r²SCAN run on Ag2ZnSnSTe3 [Cm], +1% biaxial strain in the (001) plane finished: strain energy = 0.825 meV/atom, ⟨σ∥⟩ (tension positive) = 0.458 GPa
r²SCAN run on WS3 [Pm-3m, no. 221], +1% uniaxial strain along [111], other dimensions held finished: strain energy = 0.997 meV/atom, σ (uniaxial, tension positive) = 1.365 GPa
r2SCAN+D3(BJ) run on In3GaTe2Se2 [R3m, no. 160], -1.2% biaxial strain in the (0001) plane finished: strain energy = 2.206 meV/atom, ⟨σ∥⟩ (tension positive) = -0.945 GPa
r²SCAN run on Pb2MgCdSn2Se6 [C2, no. 5], -1.5% biaxial strain in the (010) plane, other dimensions held finished: strain energy = 5.177 meV/atom, ⟨σ∥⟩ (tension positive) = -2.068 GPa
GGA-PBEsol run on wurtzite CdO [P63mc], +2% uniaxial strain along [11-20] finished: strain energy = 0.850 meV/atom, σ (uniaxial, tension positive) = 0.844 GPa
SevenNet-0 (machine-learned potential) run on Zr3O [R-3c, no. 167], +2% biaxial strain in the (11-20) plane finished: strain energy = 5.593 meV/atom, ⟨σ∥⟩ (tension positive) = 2.385 GPa
GGA-PBEsol run on delafossite CuGaO2 [R-3m, no. 166], +3.38% shear strain between [1-100] and [0001] finished: strain energy = 1.172 meV/atom, τ = 1.001 GPa
PET-MAD-S 1.6 (machine-learned potential) run on Ti3MoSi4 [Pmmm], -3% biaxial strain in the (001) plane finished: strain energy = 15.19 meV/atom, ⟨σ∥⟩ (tension positive) = -5.676 GPa
GGA-PBEsol run on Ca2ZnNSb [P21/m, no. 11], -1% biaxial strain in the (100) plane finished: strain energy = 1.583 meV/atom, ⟨σ∥⟩ (tension positive) = -1.139 GPa
PET-OMat-S (machine-learned potential) run on WMoS3Se, two-dimensional (2D) nanosheet, +1% uniaxial strain in its plane, at right angles to a shortest lattice vector finished: strain energy = 1.041 meV/atom, in-plane uniaxial stress (+ tensile, − compressive) = 1.116 N/m
Stillinger-Weber (force field) run on wurtzite CdS [P63mc], +3% shear strain between [0001] and [11-20] finished: strain energy = 2.725 meV/atom, τ = 1.188 GPa
r²SCAN run on Sr2Au2PAs [P-6m2], -1.2% uniaxial strain along [11-20] finished: strain energy = 1.439 meV/atom, σ (uniaxial, tension positive) = -1.560 GPa
PET-OMat-S (machine-learned potential) run on GaB3N2P2, two-dimensional (2D) nanosheet, +1% uniaxial strain in its plane, at right angles to a shortest lattice vector finished: strain energy = 1.185 meV/atom, in-plane uniaxial stress (+ tensile, − compressive) = 1.841 N/m
MACE-MPA-0 (machine-learned potential) run on Nb2MnFeIr2Al2 [P-4m2, no. 115], +0.75% biaxial strain in the (001) plane finished: strain energy = 0.810 meV/atom, ⟨σ∥⟩ (tension positive) = 1.208 GPa
SevenNet-l3i5 (machine-learned potential) run on La4PdAg3 [Pmm2, no. 25], +1.5% biaxial strain in the (001) plane, other dimensions held finished: strain energy = 3.964 meV/atom, ⟨σ∥⟩ (tension positive) = 1.450 GPa
r²SCAN run on La3NbO7 [Cmcm, no. 63], +2.4% uniaxial strain along [010] finished: strain energy = 3.339 meV/atom, σ (uniaxial, tension positive) = 3.194 GPa
r2SCAN+D3(BJ) run on CuAu-ordered CuInS2, +1.6% biaxial strain in the (001) plane finished: strain energy = 2.332 meV/atom, ⟨σ∥⟩ (tension positive) = 1.204 GPa
r2SCAN+rVV10 run on gray As [R-3m], +4.5% uniaxial strain along [11-20], other dimensions held finished: strain energy = 17.77 meV/atom, σ (uniaxial, tension positive) = 5.724 GPa
CAM-B3LYP run on SC16 GaAs [Pa-3, no. 205], -1.5% uniaxial strain along [111] finished: strain energy = 2.336 meV/atom, σ (uniaxial, tension positive) = -2.298 GPa
PET-OMat-S (machine-learned potential) run on Al2B4As3PSb2 [Cm, no. 8], +1.5% uniaxial strain along [010] finished: strain energy = 1.740 meV/atom, σ (uniaxial, tension positive) = 2.094 GPa
r²SCAN run on LaAg2O4 [I41/a, no. 88], -0.75% biaxial strain in the (001) plane finished: strain energy = 1.021 meV/atom, ⟨σ∥⟩ (tension positive) = -1.357 GPa
r²SCAN run on CsGeO6Cl [P312, no. 149], -0.8% uniaxial strain along [11-20] finished: strain energy = 0.547 meV/atom, σ (uniaxial, tension positive) = -1.245 GPa
GGA-PBEsol run on Cu2TiSe2Te [Imm2, no. 44], -3% biaxial strain in the (001) plane finished: strain energy = 6.755 meV/atom, ⟨σ∥⟩ (tension positive) = -1.451 GPa
r²SCAN run on Mo3RuCN [Imm2, no. 44], +0.5% uniaxial strain along [100] finished: strain energy = 0.405 meV/atom, σ (uniaxial, tension positive) = 2.338 GPa